DFT results

## tetragonal Mn$_3$Ni$_{12}$Si in P4/mmm, no. 123
r²SCAN with spin–orbit coupling results
MAE per unit volume: -0.048 MJ/m³
MCA energy: -0.0052 meV per magnetic atom

## Ag2AlBS4 in I-4, B vacancy
HSE results
remark: further charges may be stable
charge-state transition level (+1/-1) referenced to the VBM: 0.99 eV
charge-state transition level (+1/-1) under the CBM: 2.24 eV
charge-state transition level (-1/-3) referenced to the VBM: 1.62 eV
charge-state transition level (-1/-3) under the CBM: 1.61 eV